Calculated properties

DFT (r2SCAN) run on Li₂Sn₅ (100) (P4/mbm, #127), 15.3 Å film finished: electronic DOS in a window of about ±0.2 eV centered on the Fermi energy = 0.374 states/eV per atom
AM05 run on GaIn₂Sb₃ (P3m1, #156) (remark: doubtful) finished: electronic DOS in a window of about ±0.2 eV centered on the Fermi energy = 0.024 states/eV per atom
r2SCAN+rVV10 run on B2 FeV (110), 12.0 Å film (remark: doubtful) finished: work function φ = 4.56 eV
DFT (r2SCAN) run on Al₃Ta (Cmmm, #65) finished: lattice parameter a = 5.451 Å, lattice parameter b = 8.330 Å, length of lattice vector c = 2.846 Å